First-principles data

(110) Rb2Te5 surface (space group C2/m, No. 12)
functional: r²SCAN
ionization energy: 3.79 eV

(0001) FeAl2S4 surface (space group P-3m1, No. 164)
functional: r²SCAN+rVV10
ionization energy: 4.21 eV